Computed values

[DFT (LDA)] GeCrTe3, neutral Te-on-Cr antisite in a sheet, 30-atom cell: M_tot per cell = 14 Bohr magnetons, largest local magnetic moment (spin contribution) = 2.866 Bohr magnetons
[DFT-PBE] AlYO₃ in R32, Zn_Al, substituted fraction x = 1/8: M_tot per cell = 1 Bohr magnetons, largest local magnetic moment (spin contribution) = 0.126 Bohr magnetons
[DFT-PBE] MnNaAs in P4/nmm, As_Mn[0], calculated in a cell of 24 atoms: M_tot per cell = 4 Bohr magnetons, largest local magnetic moment (spin contribution) = 3.484 Bohr magnetons
[DFT-PBE] Bi₃SbTe₆, I_Te (site 3 of 6) in a sheet, substituted fraction x = 1/12 (remark: doubtful): M_tot per cell = 0.280 Bohr magnetons, largest local magnetic moment (spin contribution) = 0.025 Bohr magnetons